Simulation summary

Al2MgSe4 (No. 121)
functional: r2SCAN+rVV10
mean Mg on-site force constant: 104 N/m
mean Al on-site force constant: 169 N/m
mean Se on-site force constant: 132 N/m